DFT results

## CaSn2Sb in P4/mmm, neutral Sn interstitial, 32-atom cell, from the pure elements
HSE06 results
remark: doubtful: it includes the strain energy of another functional's geometry
E_f: 1.54 eV

## La6RhCo2(10-10) in #162, 12.1-Å-thick slab
r2SCAN results
work function Φ: 2.73 eV

## YPd2Zn4 in P42/mnm
r2SCAN results
density of states within about 0.4 eV of the Fermi energy: 0.347 states/eV per atom

## Ba2Ta5Nb3O12 in #69
r2SCAN results
mass density: 9.545 g/cc
nearest-neighbor distance averaged over all atoms: 2.161 Å
a-axis lattice constant: 8.352 Å
b: 8.377 Å
cell length c: 16.41 Å
average bond length from Nb to its 4 closest atoms: 2.116 Å

## YAg5Al7 in #5, Cd(Al) defect (next to 6 Ag, 7 Al and 1 Y), on 1 of 14 sublattice sites
PET-OMAD-S (machine-learned potential) results
substitution energy: 0.12 eV

## In2BAs3 in P3m1, Fe substituting for In (site 4 of 4), 1 in 16
PBEsol results
substitution energy: 0.66 eV

## Ti4AlN3 in #194, Ta(Al) defect, 12.5% Ta doping
r²SCAN+D3(BJ)-ATM results
calculated electronic gap between occupied and empty levels: 0.000 eV

## La3AuAl3Si2 in P-62m
HISS results
density of states within about 0.2 eV of the Fermi energy: 0.360 states/eV per atom

## Ta2CrB2 in #127, Mn(Cr) defect, on 1 of 6 sublattice sites
PBEsol results
density of states within about 0.4 eV of the Fermi energy: 0.335 states/eV per atom

## copper(III) fluoride, 2D form
HISS results
electron affinity: 8.11 eV

## ZrWN2 in #187
r²SCAN+SOC results
density of states within about 0.4 eV of the Fermi energy: 0.362 states/eV per atom

## PdSbF6(001) in #225, 12.5-Å-thick slab
WC results
remark: doubtful: this method may have relaxed the cell to another structure than the given one
surface energy: 0.21 J/m^2

## Ga2B5P6Sb in #160, neutral Ga(B) defect (site 1 of 5), periodic cell with 42 atoms
r2SCAN results
mean outward NN displacement Δr around the defect: 0.244 Å
largest host-atom relaxation distance: 0.261 Å

## B4 magnesium selenide, Si(Se) defect, on 1 of 36 sublattice sites
LDA results
remark: doubtful: it includes the strain energy of another functional's geometry
substitution energy: 5.42 eV

## bismuth niobate in #2, Sb(Bi) defect (6-fold site), on 1 of 4 sublattice sites
r2SCAN results
substitution energy: 0.18 eV

## MgZnSSe in #186
HSE06 results
a-axis lattice constant: 4.028 Å
cell length c: 13.04 Å
mass density: 3.638 g/cc
nearest-neighbor distance averaged over all atoms: 2.404 Å
shortest interatomic distance d_min: 2.352 Å

## orthorhombic BeSiN2 in Pna21, Te substituting for Be, 1 in 8
r²SCAN+D3(BJ)-ATM results
substitution energy: 11.05 eV

## Mo2Ru5(10-11) in #166, 9.3-Å-thick slab
PBEsol results
density of states within about 0.2 eV of the Fermi energy: 1.299 states/eV per atom

## Rh3Ga(111) in #221, 13.1-Å-thick slab
HSE12s results
density of states within about 0.2 eV of the Fermi energy: 0.643 states/eV per atom

## InBP2(11-20) in #160, 5.4-Å-thick slab
PBEsol results
density of states within about 0.2 eV of the Fermi energy: 0.303 states/eV per atom

## CsMg4SbBi2 in #123, neutral Bi(i) defect, periodic cell with 32 atoms
EV93 results
remark: doubtful
total magnetic moment per cell: 0.046 Bohr magnetons
maximum spin magnetic moment on a single atom: 0.006 Bohr magnetons

## In8Se(100) in #139, 11.3-Å-thick slab
r2SCAN results
nearest-neighbor distance averaged over all atoms: 3.089 Å
slab thickness between the outermost nuclei: 9.458 Å
shortest interatomic distance d_min: 2.970 Å

## AlIn2GaN4 in I-4
LDA (VWN) results
calculated VBM–CBM gap: 0.98 eV

## FePd4Co2Pt2 in C2/m
EAM (force field) results
S-wave velocity of the polycrystalline material: 2.225 km s⁻¹
ΘD (elastic): 312.2 K